Computed values

Calculations on CuSn₂Sb₃ (010) (#9) with r2SCAN+rVV10 yield a work function Φ of 4.6 eV.
With r2SCAN, we obtain for Fe₄Ni₅Zn (001) (#47) a work function Φ of 4.5 eV.
Calculations on Hf₄ZnN₂ (023) (#63) with r2SCAN yield a work function Φ of 3.5 eV.
Calculations on Th₂Ge (310) (#140) with r2SCAN yield a work function Φ of 3.3 eV.